Computed values

Crystal & Space group & System & Method & Result \\
\hline
Y-Zn-Ga compound Y$_3$Zn$_2$Ga & P4/mmm, tetragonal & neutral Y$_\text{Zn}$ center, 24-atom supercell & HSE12s & electronic density of states near the Fermi level (within about 0.4 eV) 0.738 states/eV per atom \\
yttrium nickel silicide Y$_6$NiSi$_2$ & P$\bar{6}$2m, hexagonal & - & optB86b-vdW & electronic density of states near the Fermi level (within about 0.4 eV) 1.246 states/eV per atom \\
full-Heusler Ru$_2$TiGe & - & - & HSE06 & calculated band-gap energy 0.69 eV \\
Ni-Au-Zn compound Ni$_2$AuZn & I$\bar{4}$m2, tetragonal & (100) surface plane, 3.7 Å thick & r²SCAN & calculated band-gap energy 0.00 eV \\
AlB$_6$N$_7$ & C2, monoclinic & - & DD-RSH-CAM+SOC & calculated widest DOS gap near the Fermi level E$_F$ 6.254 eV; calculated HOMO-LUMO gap 6.254 eV \\
Rb2LaOsO6 & Fm-3m & Zr substituting for La, 1 in 4 & r²SCAN+SOC & electronic density of states near the Fermi level (within about 0.4 eV) 0.434 states/eV per atom \\
InRhO3 & Pnma & (100) surface, 5.4 Å film & HSE06 & electron affinity 4.69 eV \\
Ta-Pt-Cu-Zn compound TaPtCuZn & F$\bar{4}$3m, cubic & Mn$_\text{Pt}$ center, 1/8 substitution & r²SCAN+rVV10 & ΔE$_{sub}$ 2.07 eV \\
calcium iron platinum oxide Ca$_4$FePtO$_8$ & Cmmm, orthorhombic & - & r²SCAN & volume 12.4 Å^3/atom \\
Hf-Rh-Zn-Ga compound HfRh$_4$Zn$_2$Ga & P4/mmm, tetragonal & neutral V$_\text{Hf}$ center, 32-atom supercell & r²SCAN & average outward movement of the atoms coordinating the defect site -0.046 Å; maximum host-atom displacement 0.051 Å \\
Cs5Br3I2 & C2/m & - & r²SCAN & cell length a 18.97 Å; b-axis lattice constant 5.171 Å; c-axis lattice parameter 13.56 Å \\
VOCl & Pmmn & sheet, 1 layer & r²SCAN+rVV10 & ionization energy 5.77 eV \\